{"compound": "URu2Si2", "space_group": "C2/m", "method": "DFT-r2SCAN", "density of states within about 0.4 eV of the Fermi level [states/eV per atom]": 0.649, "largest spin moment on one atom [μB]": 2.199, "experiment": "URu2Si2 (phase not stated): ordered moment 0.03 μB (for U, approximate; tiny moment in hidden-order phase, possibly not intrinsic, neutron scattering)"}
{"compound": "In4N2PSb", "space_group": "Amm2", "system": "Ru incorporated on the Sb sublattice, 1/4 substitution", "method": "DFT-r2SCAN", "density of states within about 0.4 eV of the Fermi level [states/eV per atom]": 0.182}
{"compound": "Co3Cu3S8", "space_group": "R-3m", "method": "OFR2", "density of states within about 0.4 eV of the Fermi level [states/eV per atom]": 0.543}
{"compound": "V2Ru", "space_group": "I4/mmm", "method": "r2SCAN+D3(BJ)-ATM", "density of states within about 0.4 eV of the Fermi level [states/eV per atom]": 0.744}
{"compound": "RbO8", "space_group": "P4/mmm", "system": "neutral H interstitial, supercell size: 36 atoms", "method": "SOGGA", "density of states within about 0.4 eV of the Fermi level [states/eV per atom]": 0.458}
{"compound": "4Hb-TaSe2", "space_group": "P63/mmc", "system": "Au substituting for Ta (site 2 of 2), 1 in 12", "method": "DFT-r2SCAN", "density of states within about 0.4 eV of the Fermi level [states/eV per atom]": 0.544}
{"compound": "Y6Co2Zn", "space_group": "Immm", "method": "r2SCAN-L", "density of states within about 0.4 eV of the Fermi level [states/eV per atom]": 1.039}
{"compound": "Mn5FeNi4", "space_group": "P4/m", "method": "DFT-r2SCAN", "density of states within about 0.4 eV of the Fermi level [states/eV per atom]": 0.400, "spin polarisation near the Fermi level [%]": -22.45, "largest spin moment on one atom [μB]": 3.770}